Computed values

Crystal; Space group; System; Method; Theoretical band gap E_g [eV]
Fe2Co (010); Fmmm; 6.0 Å film; AM05; 0.00